* CaNb2Ga4(112) [I4/mmm]: DFT (r2SCAN) γ_surf 1.40 J m-2
* Ag3In2(PO4)3 [Ia-3d]: hybrid DFT (HSE06) magnetic moment per atom 0.00 μB per atom